Simulation summary

trigonal Cu3O2Rb (#164), temperature: 300 by Boltzmann equation in PET-MAD, on a structure that the potential relaxed and DFT didn't -> coherence fraction κC/κL at 300 K (MLIP, BTE) 14.82 %, fractional four-phonon scattering rate Γ4/Γ_tot of heat-carrying phonons at 300 K from the Boltzmann transport equation (BTE) using an ML interatomic potential 19.2 %, mean free path above which phonons carry half of the heat at 300 K (Boltzmann transport, machine-learned potential) 2.4 nm, lattice thermal conductivity κa at 300 K (Boltzmann transport, ML potential) 1.46 W/m-K, lattice contribution to the thermal conductivity along b at 300 K (Boltzmann transport, ML interatomic potential) 1.46 W/m-K, c-axis lattice thermal conductivity at 300 K from the Boltzmann transport equation with a machine-learned potential 0.54 W/m-K
rhombohedral Cu3ITe3Ti (#160), temperature: 300 by Boltzmann equation in PET-MAD, on a structure that the potential relaxed and DFT didn't -> coherence fraction κC/κL at 300 K (MLIP, BTE) 1.45 %, fractional four-phonon scattering rate Γ4/Γ_tot of heat-carrying phonons at 300 K from the Boltzmann transport equation (BTE) using an ML interatomic potential 16.4 %, mean free path above which phonons carry half of the heat at 300 K (Boltzmann transport, machine-learned potential) 104.9 nm, lattice thermal conductivity κa at 300 K (Boltzmann transport, ML potential) 3.07 W/m-K, lattice contribution to the thermal conductivity along b at 300 K (Boltzmann transport, ML interatomic potential) 3.07 W/m-K, c-axis lattice thermal conductivity at 300 K from the Boltzmann transport equation with a machine-learned potential 3.80 W/m-K